DFT results

When a Zn atom (bonded to 4 O; 3.80 Å from the defect) at an O vacancy (charge 0; the missing O was bonded to 1 Ga and 3 Zn; nearest metals Zn at 1.6 Å, Zn at 1.7 Å, Ga at 1.8 Å, Zn at 2.3 Å and Zn at 3.5 Å) in amorphous Ga-Zn oxide (Ga:Zn = 1:2) is calculated with LAK on r2SCAN geometries (remark: such values missed their lab check; a learned potential made the glass), the quadrupole coupling C_Q of ⁶⁷Zn is -21.6 MHz.

When a Zn atom (bonded to 4 O; 2.28 Å from the defect) at an O vacancy holding one H (charge +1; as H on metal; the missing O was bonded to 5 Zn; nearest metals Zn at 1.9 Å, Zn at 2.3 Å, Zn at 2.3 Å, Zn at 2.4 Å and Zn at 2.7 Å) in a-GaZnO (Ga:Zn = 1:5) is calculated with HSE06 on r2SCAN geometries (remark: such values missed their lab check; a learned potential made the glass), the quadrupole coupling C_Q of ⁶⁷Zn is 14.6 MHz.

We ran HSE06 on r2SCAN geometries on a Zn atom (bonded to 5 O; to 4 O without the defect; 3.34 Å from the defect) at an O vacancy with one H 3.6 Å away (charge -1; as H on metal; the missing O was bonded to 2 Ga and 1 Zn; the metals nearest to the vacant site are Ga at 1.5 Å, Ga at 1.6 Å, Zn at 2.1 Å, Ga at 3.2 Å and Ga at 3.2 Å) in amorphous Ga-Zn oxide (Ga:Zn = 2:1) (remark: such values missed their lab check; a learned potential made the glass; metals trap two of the electrons; includes a lasting rearrangement of the glass; the sign means little, as η is near 1) and found that its quadrupole coupling C_Q of ⁶⁷Zn is -16.3 MHz.

We ran HSE06 on r2SCAN geometries on a Zn atom (bonded to 4 O; 2.31 Å from the defect) at interstitial H (charge +1; as a hydroxyl; nearest metals Zn at 2.3 Å, Zn at 2.3 Å, Ga at 2.4 Å, Zn at 2.5 Å and Ga at 3.0 Å) in a-GaZnO (Ga:Zn = 1:1) (remark: such values missed their lab check; a learned potential made the glass) and found that its quadrupole coupling C_Q of ⁶⁷Zn is 23.7 MHz.

We ran LAK on r2SCAN geometries on a Zn atom (bonded to 4 O; 2.35 Å from the defect) at an O vacancy holding two H (charge +2; as one H on metal and a hydroxyl; the missing O was bonded to 4 Zn; nearest metals Zn at 1.9 Å, Zn at 2.0 Å, Zn at 2.2 Å, Zn at 2.4 Å and Zn at 2.7 Å) in a-InZnO (In:Zn = 1:5) (remark: such values missed their lab check; a learned potential made the glass; the sign means little, as η is near 1) and found that its quadrupole coupling C_Q of ⁶⁷Zn is 29.0 MHz.

When a Zn atom (bonded to 4 O; 2.83 Å from the defect) at an O vacancy (charge +2; the missing O was bonded to 1 In and 2 Zn; nearest metals Zn at 2.2 Å, In at 2.2 Å, Zn at 2.2 Å, Zn at 2.5 Å and Zn at 2.8 Å) in a-InZnO (In:Zn = 1:3) is calculated with HSE06 on r2SCAN geometries (remark: such values missed their lab check; a learned potential made the glass), the quadrupole coupling C_Q of ⁶⁷Zn is 14.7 MHz.

We ran LAK on r2SCAN geometries on a Zn atom (bonded to 4 O; 3.79 Å from the defect) at an O vacancy with one H 2.5 Å away (charge -1; as H on metal; the missing O was bonded to 3 In; the metals nearest to the vacant site are In at 1.9 Å, In at 2.2 Å, In at 2.4 Å, In at 2.5 Å and Ga at 3.6 Å) in amorphous InGaZnO_x (In/Ga/Zn molar ratio 5/1/6) (remark: such values missed their lab check; a learned potential made the glass; it may ionize in a larger cell; metals trap two of the electrons, and in HSE06 such forms are almost never as stable as charge +1; includes a lasting rearrangement of the glass) and found that its quadrupole coupling C_Q of ⁶⁷Zn is -14.2 MHz.

We ran r²SCAN on a Zn atom (bonded to 4 O; 3.88 Å from the defect) at an O vacancy (charge 0; the missing O was bonded to 4 Zn; nearest metals Zn at 1.4 Å, Zn at 1.6 Å, Zn at 1.7 Å, Zn at 2.3 Å and Zn at 3.1 Å) in a-InZnO (In:Zn = 1:2) (remark: such values missed their lab check; a learned potential made the glass) and found that its quadrupole coupling C_Q of ⁶⁷Zn is 33.8 MHz and its field-gradient asymmetry η is 0.25.